Computed values

- DyMn4Al8 (space group I4/mmm): DFT-r2SCAN G-modulus 84 GPa, Young's modulus 195 GPa